| Compound | Space group | Functional | Mean atomic volume [Å³ per atom] |
|---|---|---|---|
| PtIn₃ | Cmcm | r2SCAN | 21.6 |
| Ac₂NTe | P4/nmm | PBEsol | 28.3 |
| Zr2GeSiSbTe | P-4m2 | r2SCAN | 22.0 |
| Rb₃RhIrI₉ | P6̄m2 | vdW-DF-cx | 37.8 |